ordered Hf0.5Zr0.5O2 (space group Pc, #7), (Mg_{Hf}–W_{Hf}) defect complex, polar orthorhombic phase, Hf and Zr in alternate (001) planes, charge +1, spin 1/2, about C1 symmetry, nucleus: W with 7 O at 1.77 to 2.27 Å, part of the defect, 3.77 Å from the atom with the most spin
functional: PBEsol on HSE06 geometries
remark: transition-metal guests' couplings missed their lab check; the isotropic part lacks core polarization
anisotropic ¹⁸³W hyperfine coupling constant b (A∥ = a + 2b): -0.10 MHz

monoclinic HfO2 (space group P21/c), La on Hf's site next to W on Hf's site, charge +2, spin 1/2, about C1 symmetry, nucleus: W with 7 O at 1.83 to 2.23 Å, part of the defect, 4.6 Å from the atom with the most spin
functional: r2SCAN on HSE06 geometries
remark: transition-metal guests' couplings missed their lab check; the isotropic part lacks core polarization; in a test radical the isotropic part was over 25% off the all-electron value
anisotropic ¹⁸³W hyperfine coupling constant b (A∥ = a + 2b): 0.04 MHz